DFT results

r²SCAN+rVV10 gives Ag2GaAlS4 (space group I-4) a shear modulus of 18 GPa and a Young's modulus of 51 GPa.

DFT (r2SCAN) gives Ti3Ge (space group P42/n) a shear modulus of 69 GPa and a Young's modulus of 174 GPa.